First-principles data

GeHfO₄ in #186; MACE-MPA-0+D3(BJ) (machine-learned potential); formation energy: -2.57 eV per atom
cotunnite-type calcium dihydride; MACE-MPA-0 (machine-learned potential); formation energy: -0.64 eV per atom; vs expt.: formation enthalpy -192.5 kJ/mol (298 K)
BaZrGe2 in Pmn21; MACE-MPA-0 (machine-learned potential); formation energy: -0.51 eV per atom
SnGeS2 in P21/m; DFT-r2SCAN (remark: doubtful: it includes the strain energy of another functional's geometry); formation energy: -0.37 eV per atom
Tl₃Ag in #225; MACE-MPA-0 (machine-learned potential); formation energy: 0.11 eV per atom
In₂AlGaP₄ in #8; RPBE (remark: doubtful: it includes the strain energy of another functional's geometry); formation energy: -0.34 eV per atom
RbKSn₂O₃ in #166; WC (remark: doubtful: it includes the strain energy of another functional's geometry); formation energy: -1.43 eV per atom
HfRhSi in P-62m; DFT-PBEsol; formation energy: -1.10 eV per atom